Computed values

Formula & Symmetry & System & Method & Surface energy σ [J m⁻²] \\
\hline
Y2NiBr & Pnma & (100) surface & r2SCAN+rVV10 & 0.36 \\